crystal; symmetry; case; experimental value; theory; result
TiVC2; R-3m; -; -; PBE; "lattice constant a 3.000 Å; lattice constant c 14.74 Å; density 5.325 g/cm³; mean distance to the nearest neighbour 2.112 Å; shortest distance between two atoms 2.099 Å"
wurtzite aluminium phosphide; -; (10-10) facet, 16.8 Å film; bulk AlP (F-43m): smallest direct gap = 3.6 eV (298 K); r2SCAN; calculated smallest direct gap 2.301 eV